Computed values

| Formula | System | Theory | Remark | Only stable charge state within the gap of amorphous InGaZn₄O₇ [e] |
|---|---|---|---|---|
| Zn-site W near the a-HfO₂/a-InGaZn₄O₇ interface | d_int = 0.3 Å (in a-HfO₂, from interface #1) | TASK | one site in one model; shallow levels aren't counted; includes a wider rearrangement of the stack | 4 |